Calculated properties

r²SCAN predicts that tetragonal Sr3Ag2Sc2O5S2 (I4/mmm, tetragonal) has a gap slope with pressure of 31.8 meV/GPa, a computed gap slope with log volume of -2.84 eV, a computed least direct gap slope with log volume of -2.84 eV and a hydrostatic bulk modulus of 89.3 GPa.